First-principles data

Calculations on a (0001)-oriented surface of hexagonal MnNiGe with DFT (r2SCAN) yield a γ_surf of 1.25 J/m².
With DFT (r2SCAN), we obtain for a (211)-oriented surface of Cs4AgAu3 in Im-3m a γ_surf of 0.20 J/m².
Calculations on the (110) surface of Co2SiO4 in I-42d with DFT (r2SCAN) yield a γ_surf of 1.08 J/m².
With r2SCAN+rVV10, we obtain for a (312)-oriented surface of InSn3Sb in C2/m a γ_surf of 0.71 J/m².
Calculations on a (100)-oriented surface of Co3Ni4Pt in P4/mmm with DFT-LDA yield a γ_surf of 2.80 J/m².
Calculations on the (100) surface of LiNdBe2F8 in P21 with DFT (r2SCAN) yield a γ_surf of 0.36 J/m².
Calculations on a (0001)-oriented surface of BaSb2Te4 in R-3m with DFT (r2SCAN) yield a γ_surf of 0.05 J/m².
Calculations on a (130)-oriented surface of Pd2TiO6 in Cmmm with DFT (r2SCAN) yield a γ_surf of 1.37 J/m².
Calculations on a (100)-oriented surface of RbNa2P in Fm-3m with DFT (r2SCAN) yield a γ_surf of 0.30 J/m².
Calculations on the (100) surface of Cs2SrCdI6 in P21/c with r2SCAN+rVV10 yield a γ_surf of 0.23 J/m².
Calculations on a (110)-oriented surface of Ti4MnGa3 in P4/mmm with DFT (r2SCAN) yield a γ_surf of 1.60 J/m².
Calculations on a (100)-oriented surface of NiPd6Sb in Fm-3m with DFT (r2SCAN) yield a γ_surf of 1.49 J/m².
With DFT (r2SCAN), we obtain for a (11-21)-oriented surface of TiCrAs in P-62m a γ_surf of 1.35 J/m².
With r2SCAN+rVV10, we obtain for a (100)-oriented surface of InGaSnGe2Te in Pmma a γ_surf of 0.75 J/m².
Calculations on a (331)-oriented surface of Mn2CuGa in Fm-3m with DFT (r2SCAN) yield a γ_surf of 1.55 J/m².
Calculations on a (211)-oriented surface of Mn4B6O12Te in I-43m with r2SCAN+U yield a γ_surf of 0.91 J/m².
With r2SCAN+rVV10, we obtain for a (110)-oriented surface of zincblende BeTe a γ_surf of 0.59 J/m².
With DFT (r2SCAN), we obtain for a (001)-oriented surface of TiMnH in P4/nmm a γ_surf of 1.83 J/m².
With DFT (r2SCAN), we obtain for a (101)-oriented surface of MgVO2 in P2/c a γ_surf of 1.25 J/m².
Calculations on a (111)-oriented surface of Mn5PdPt4 in C2/m with DFT (r2SCAN) yield a γ_surf of 2.01 J/m².
Calculations on a (20-1)-oriented surface of AlBO3 in C2/c with DFT (r2SCAN) yield a γ_surf of 1.24 J/m².
Calculations on a (100)-oriented surface of Ba3SrAl2Os2O12 in Pn-3m with DFT (r2SCAN) yield a γ_surf of 1.45 J/m².
Calculations on the (110) surface of BiGaO3 in Pnma with DFT (r2SCAN) yield a γ_surf of 0.84 J/m².
Calculations on the (01-11) surface of Cr3ReO8 in P-3m1 with DFT (r2SCAN) yield a γ_surf of 0.97 J/m².